First-principles data

| formula | symmetry | system | functional | remark | electron effective mass m* [m₀] |
|---|---|---|---|---|---|
| Li₂NbBiO₆ | R3̄ | uniaxial strain ε = +3% along [0001] | MS2 | - | 0.65 |
| Pb4GeSeTe4 | R3m | - | PW91 | doubtful | 0.15 |